First-principles data

thermal ALD of Ru on Ru(10-15) from Ru(dmbd)(CO)3, then HCOOH, doses: 10 Pa for 2 s then 100 Pa for 10 s, with 5 s purges, dmbd: 2,3-dimethylbutadiene / a mean-field microkinetic model on rev-vdW-DF2 (worse than guessing on published processes) (remark: this model missed its lab check; every site acts as a step edge in the model; the model has no sink for the precursor's carbon, so any that stays limits growth; no sign that the precursor is stable; the precursor may go on decomposing, so the real window may end far lower; the film may be impure) / highest temperature of the ALD window, scanned from 50 to 400 °C 400 °C
neutral Al atom interacting with a neutral Co atom in vacuum, lowest electronic state found, classical scattering by the repulsive part of the potential, by centre-of-mass energy / scalar-relativistic MP2 (remark: not checked against measurements; less sure, as one determinant describes the pair poorly; far from CCSD(T), as second order isn't enough) / transport cross-section σtr at E = 100 eV 2.82 Å² / transport cross-section σtr at E = 300 eV 1.70 Å² / transport cross-section σtr at E = 1000 eV 0.812 Å² / transport cross-section σtr at E = 3000 eV 0.371 Å²